DFT results

anatase polymorph of TiO2 with 1 O-site vacancy and substitution of 2 Ti by Bi per 8 formula units, lowest-energy arrangement identified, zero stress, space group P-1, ideal anatase cell setting with a ≤ b by LDA (remark: the same calculation in PBEsol on the r2SCAN+rVV10 structure missed its lab check; the anatase cell is probably only metastable) -> clamped-ion permittivity ε∞,a 5.84, optical dielectric constant along the b axis 6.45, high-frequency dielectric constant along c 6.09